crystal; symmetry; case; theory; remark; result
GaAl2As3; Imm2; (010) surface, 18.1 Å film; PET-OMat-S+D3(BJ) (machine-learned potential); -; surface energy per unit area 0.98 J/m²
titanium oxide Ti₄O₅; I4/m; F-for-O substitution (F_O) (5-fold site), 1/20 substitution; DFT (LDA); doubtful: it includes the strain energy of another functional's geometry; energy of substitution 1.87 eV